Computed values

V2PtN in No. 194 by r²SCAN → volume 11.6 Å³ per atom
Ba3ScB9O18 in No. 176 by r²SCAN → bulk modulus 62 GPa
MgCrVO4 in No. 74 by r2SCAN+U → energy of formation -2.65 eV per atom
CoC5H5O4NS·3H2O in P21 by r2SCAN+rVV10 → bulk modulus 27 GPa